Computed values

Ni2CuAl (Pmmm) | DFT-r2SCAN | speed of sound (shear waves, polycrystal): 2.997 km/s | Debye temperature ΘD from the average sound velocity: 446.5 K
Ba2 O1 S3 Sn1 (Immm) | DFT-HSE06 | speed of sound (shear waves, polycrystal): 2.511 km/s | Debye temperature ΘD from the average sound velocity: 288.3 K
As1 Ga4 P2 Sb1 (P4̄2m) | DFT-r2SCAN | speed of sound (shear waves, polycrystal): 3.104 km/s | Debye temperature ΘD from the average sound velocity: 361.0 K
intermetallic Ca₂RuPt₃ (R3̄m) | DFT-r2SCAN | speed of sound (shear waves, polycrystal): 2.382 km/s | Debye temperature ΘD from the average sound velocity: 300.8 K
B2 Lu1 O6 Sc1 (R3̄) | DFT-PBEsol | speed of sound (shear waves, polycrystal): 3.707 km/s | Debye temperature ΘD from the average sound velocity: 561.8 K
Al7 As4 Sb3 (R3m) | DFT-PBEsol | speed of sound (shear waves, polycrystal): 2.917 km/s | Debye temperature ΘD from the average sound velocity: 328.4 K
RhCdAuZn3 (I4/mmm) | PET-OMat-S (machine-learned potential) | speed of sound (shear waves, polycrystal): 1.639 km/s | Debye temperature ΘD from the average sound velocity: 218.1 K
intermetallic TaIrPtNi (Pmmm) | DFT-HSE06 | speed of sound (shear waves, polycrystal): 2.827 km/s | Debye temperature ΘD from the average sound velocity: 388.1 K
PbMg₂ZnSe₄ (lead magnesium zinc selenide) (Pm) | DFT-PBEsol | speed of sound (shear waves, polycrystal): 1.504 km/s | Debye temperature ΘD from the average sound velocity: 168.8 K
CaAuO₂ (calcium gold oxide) (C2/m) | DFT-PBEsol | speed of sound (shear waves, polycrystal): 2.207 km/s | Debye temperature ΘD from the average sound velocity: 307.2 K
GaBAsSb (Pmm2) | DFT-PBEsol | speed of sound (shear waves, polycrystal): 2.980 km/s | Debye temperature ΘD from the average sound velocity: 361.1 K
La3Zn3SiGe2 (R32) | PET-OMAD-S (machine-learned potential) | speed of sound (shear waves, polycrystal): 2.635 km/s | Debye temperature ΘD from the average sound velocity: 310.1 K
LaIn₄AgS₈ (lanthanum indium silver sulfide) (R3m) | DFT-PBEsol | speed of sound (shear waves, polycrystal): 1.718 km/s | Debye temperature ΘD from the average sound velocity: 201.2 K
Be1 Se3 Te2 Zn4 (Imm2) | DFT-PBEsol | speed of sound (shear waves, polycrystal): 2.323 km/s | Debye temperature ΘD from the average sound velocity: 270.0 K
intermetallic Sc₂NiAl (Pmm2) | DFT-HSE06 | speed of sound (shear waves, polycrystal): 3.389 km/s | Debye temperature ΘD from the average sound velocity: 428.5 K
LuScTa₂O₈ (lutetium scandium tantalum oxide) (P2) | DFT-PBEsol | speed of sound (shear waves, polycrystal): 2.784 km/s | Debye temperature ΘD from the average sound velocity: 405.9 K
C1 Ge3 Si6 Sn2 (Fmm2) | GFN1-xTB (tight binding) | speed of sound (shear waves, polycrystal): 2.730 km/s | Debye temperature ΘD from the average sound velocity: 323.8 K
Gd2Co2SiGe5 (Amm2) | MACE-MPA-0 (machine-learned potential) | speed of sound (shear waves, polycrystal): 2.656 km/s | Debye temperature ΘD from the average sound velocity: 339.3 K
Cs2Rb4OTe2 (C2/m) | DFT-PBEsol | speed of sound (shear waves, polycrystal): 1.406 km/s | Debye temperature ΘD from the average sound velocity: 138.9 K
SrMg₂Se₃ (strontium magnesium selenide) (Immm) | SG4 | speed of sound (shear waves, polycrystal): 2.561 km/s | Debye temperature ΘD from the average sound velocity: 296.9 K
Br1 I1 O1 Sr2 (Ima2) | SevenNet-l3i5+D3(BJ) (machine-learned potential) | speed of sound (shear waves, polycrystal): 1.173 km/s | Debye temperature ΘD from the average sound velocity: 128.2 K
Ir1 P2 Rh1 S2 (P2₁) | DFT-PBEsol | speed of sound (shear waves, polycrystal): 3.977 km/s | Debye temperature ΘD from the average sound velocity: 534.5 K
Be1 Cd4 Mg1 Se2 Te4 (C2) | PET-OMAD-S+D3(BJ) (machine-learned potential) | speed of sound (shear waves, polycrystal): 1.638 km/s | Debye temperature ΘD from the average sound velocity: 179.9 K
Cd3SbBrCl2 (Pm) | MACE-MPA-0 (machine-learned potential) | speed of sound (shear waves, polycrystal): 1.081 km/s | Debye temperature ΘD from the average sound velocity: 109.1 K